At the LAK on r2SCAN geometries level, an O atom (bonded to 1 In, 1 Ga and 2 Zn; 3.80 Å from the defect) at an O vacancy holding one H (charge +1; as H on metal; the missing O was bonded to 3 Ga; nearest metals Ga at 1.6 Å, Ga at 2.1 Å, Ga at 2.7 Å, Ga at 2.8 Å and In at 3.3 Å) in amorphous phase of InGaZnO<sub>4</sub> (3 K/ps quench) (remark: such values missed their lab check; a learned potential made the glass; includes a lasting rearrangement of the glass; the sign means little, as η is near 1) shows an oxygen-17 quadrupolar coupling C_Q of -2.91 MHz.